DFT results

| compound | system | method | result |
|---|---|---|---|
| rearranged form of bare monoclinic HfO2(001) | recoil ejection of O from the surface, kick along the outward normal to the O atom, which has 3 O-Hf bonds to the surface and lies 1.59 Å below the highest atom, 1.06 nm² cell at 0 K, one trajectory after a recoil of 12.32 eV | r2SCAN molecular dynamics | surface-normal KE of O (t = 42.37 fs) 2.01 eV; surface-normal KE of O (t = 53.25 fs) 1.38 eV; surface-normal KE of O (t = 67.79 fs) 0.95 eV; surface-normal KE of O (t = 83.99 fs) 0.72 eV |
| initially bare cubic TaN(100), then modified (N replaced by O: 1.3 per nm²) | recoil ejection of O from the surface, one trajectory with 9.049 eV imparted along the outward normal to the topmost atom, O, held to the surface by 1 O-Ta bond, 0.77 nm² surface cell at 0 K | r2SCAN molecular dynamics | surface-normal KE of O (t = 5.51 fs) 5.96 eV; surface-normal KE of O (t = 12.94 fs) 2.89 eV; surface-normal KE of O (t = 23.48 fs) 1.51 eV; surface-normal KE of O (t = 35.14 fs) 0.94 eV; surface-normal KE of O (t = 51.83 fs) 0.62 eV |